Crystal  System  Functional  Remark  Result
bare Cu2O(111)  ordered monolayer of the phosphonic acid C18H39O3P (R-PO(OH)2 → RPO3H* + H*, R = octadecyl, H* on a surface anion), 3.23 molecules per nm², 1 per cell  optB88-vdW on rev-vdW-DF2 geometries  this kind of calculation missed its lab check; such changes were mostly too negative; a non-stoichiometric surface may be more stable; includes a rearrangement of the surface  change in work function on coating (the step in the vacuum level, with no band bending) -0.88 eV
(111) face of bare silver  ordered monolayer of the thiol C12H10S (R-SH → RS* + ½ H2, R = biphenyl-4-yl), coverage 3.47 molecules nm⁻², 1 per surface cell  optB88-vdW on rev-vdW-DF2 geometries  this kind of calculation missed its lab check; without the metal adatoms that real thiolates bind; such changes were mostly too negative; noisy by about 0.05 eV  change in work function on coating -0.43 eV
clean anatase TiO<sub>2</sub>(101) surface  ordered monolayer of the amine C10H6F17N (R-NH2 → RNH2*, R = 1H,1H,2H,2H-perfluorodecyl), coverage 3.45 molecules nm⁻², 2 per surface cell  optB88-vdW on rev-vdW-DF2 geometries  this kind of calculation missed its lab check; such changes were mostly too negative  change in work function on coating (the step in the vacuum level, with no band bending) -0.98 eV
hydroxylated α-quartz SiO<sub>2</sub>(0001) (9.7 geminal silanols/nm²)  ordered monolayer of the aminosilane C16H37NSi (O-H* + R-SiMe2(NMe2) → O-SiMe2R* + HNMe2, R = dodecyl), coverage 1.95 molecules nm⁻², 2 per surface cell  optB88-vdW on rev-vdW-DF2 geometries  this kind of calculation missed its lab check; such changes were mostly too negative  change in work function on coating (the step in the vacuum level, with no band bending) -0.89 eV
(110) face of bare molybdenum  ordered monolayer of the carboxylic acid C12H24O2 (R-COOH → RCOO* + ½ H2, R = undecyl), coverage 4.09 molecules nm⁻², 2 per surface cell  BEEF-vdW on rev-vdW-DF2 geometries  this kind of calculation missed its lab check; such changes were mostly too negative; a carboxylate has bent over, and binds through its carbon too  change in work function on coating -0.59 eV
4H-SiC(0001), with one OH on each top Si atom  ordered monolayer of the aminosilane C22H49NSi (O-H* + R-SiMe2(NMe2) → O-SiMe2R* + HNMe2, R = octadecyl), coverage 2.44 molecules nm⁻², 1 per surface cell  r2SCAN+rVV10 on rev-vdW-DF2 geometries  this kind of calculation missed its lab check; on the hexagonally stacked one of this polytype's two terraces; such changes were mostly too negative  change in work function on coating (the step in the vacuum level, with no band bending) -0.16 eV
(110) face of bare tungsten  ordered monolayer of the phosphonic acid C6H7O3P (R-PO(OH)2 → RPO3H* + ½ H2, R = phenyl), coverage 3.54 molecules nm⁻², 1 per surface cell  optB88-vdW on rev-vdW-DF2 geometries  this kind of calculation missed its lab check; such changes were mostly too negative; noisy by about 0.05 eV  change in work function on coating -2.24 eV
(111) face of bare platinum  ordered monolayer of the thiol C11H24S (R-SH → RS* + ½ H2, R = undecyl), coverage 5 molecules nm⁻², 1 per surface cell  rev-vdW-DF2  this kind of calculation missed its lab check; such changes were mostly too negative  change in work function on coating -2.39 eV
clean monoclinic HfO<sub>2</sub>(-111)  ordered monolayer of the carboxylic acid C9H18O2 (R-COOH → RCOO* + H*, R = octyl, H* on a surface anion), coverage 4.58 molecules nm⁻², 2 per surface cell  r2SCAN+rVV10 on rev-vdW-DF2 geometries  this kind of calculation missed its lab check; such changes were mostly too negative  change in work function on coating (the step in the vacuum level, with no band bending) -1.54 eV
(111) face of bare copper  ordered monolayer of the carboxylic acid C12H24O2 (R-COOH → RCOO* + ½ H2, R = undecyl), coverage 5.21 molecules nm⁻², 2 per surface cell  r2SCAN+rVV10 on rev-vdW-DF2 geometries  this kind of calculation missed its lab check; such changes were mostly too negative  change in work function on coating -1.07 eV
bare wurtzite ZnO(10-10)  ordered monolayer of the phosphonic acid C8H19O3P (R-PO(OH)2 → RPO3H* + H*, R = octyl, H* on a surface anion), coverage 2.98 molecules nm⁻², 1 per surface cell  optB88-vdW on rev-vdW-DF2 geometries  this kind of calculation missed its lab check; such changes were mostly too negative  change in work function on coating (the step in the vacuum level, with no band bending) -0.61 eV
(111) face of bare gold  ordered monolayer of the phosphonic acid C10H6F17O3P (R-PO(OH)2 → RPO3H* + ½ H2, R = 1H,1H,2H,2H-perfluorodecyl), coverage 2.29 molecules nm⁻², 1 per surface cell  optB88-vdW on rev-vdW-DF2 geometries  this kind of calculation missed its lab check; such changes were mostly too negative; noisy by about 0.05 eV; without the herringbone reconstruction  change in work function on coating 0.71 eV
hydroxylated (0001) surface of α-Al<sub>2</sub>O<sub>3</sub> with a bridging OH coverage of 15.3 per nm²  ordered monolayer of the aminosilane C16H21NSi (O-H* + R-SiMe2(NMe2) → O-SiMe2R* + HNMe2, R = biphenyl-4-yl), coverage 3.41 molecules nm⁻², 2 per surface cell  rev-vdW-DF2  this kind of calculation missed its lab check; such changes were mostly too negative; includes a rearrangement of the surface  change in work function on coating (the step in the vacuum level, with no band bending) 0.71 eV
clean monoclinic WO<sub>3</sub>(001)  ordered monolayer of the phosphonic acid C12H24F3O3P (R-PO(OH)2 → RPO3H* + H*, R = 12,12,12-trifluorododecyl, H* on a surface anion), coverage 3.69 molecules nm⁻², 2 per surface cell  rev-vdW-DF2  this kind of calculation missed its lab check; such changes were mostly too negative; protons moved, so the layer isn't quite the equation's product  change in work function on coating (the step in the vacuum level, with no band bending) -0.74 eV
(111) face of bare iridium  ordered monolayer of the thiol C12H26S (R-SH → RS* + ½ H2, R = dodecyl), coverage 3.93 molecules nm⁻², 1 per surface cell  r2SCAN+rVV10 on rev-vdW-DF2 geometries  this kind of calculation missed its lab check; such changes were mostly too negative  change in work function on coating -1.96 eV
(110) face of bare tantalum  ordered monolayer of the thiol C6H6S (R-SH → RS* + ½ H2, R = phenyl), coverage 4.35 molecules nm⁻², 2 per surface cell  r2SCAN+rVV10 on rev-vdW-DF2 geometries  this kind of calculation missed its lab check; such changes were mostly too negative  change in work function on coating -2.29 eV
Si(100)-(2×1), with one H on each dimer atom  ordered monolayer of the alkyne C20H38 (Si-H* + R-C≡CH → Si-CH=CHR*, R = octadecyl), 3.38 molecules per nm², 2 per cell  r2SCAN+rVV10 on rev-vdW-DF2 geometries  this kind of calculation missed its lab check; such changes were mostly too negative  change in work function on coating (the step in the vacuum level, with no band bending) -0.87 eV
(0001) face of bare cobalt  ordered monolayer of the phosphonic acid C12H27O3P (R-PO(OH)2 → RPO3* + H2, R = dodecyl), coverage 3.81 molecules nm⁻², 1 per surface cell  rev-vdW-DF2  this kind of calculation missed its lab check; such changes were mostly too negative  change in work function on coating -0.88 eV
clean TiN(100) surface  ordered monolayer of the phosphonic acid C12H11O3P (R-PO(OH)2 → RPO3H* + ½ H2, R = biphenyl-4-yl), coverage 3.74 molecules nm⁻², 1 per surface cell  rev-vdW-DF2  this kind of calculation missed its lab check; such changes were mostly too negative  change in work function on coating 0.16 eV
bare Ru(0001)  ordered monolayer of the phosphonic acid C12H24F3O3P (R-PO(OH)2 → RPO3H* + ½ H2, R = 12,12,12-trifluorododecyl), 3.97 molecules per nm², 1 per cell  rev-vdW-DF2  this kind of calculation missed its lab check; such changes were mostly too negative  change in work function on coating -1.51 eV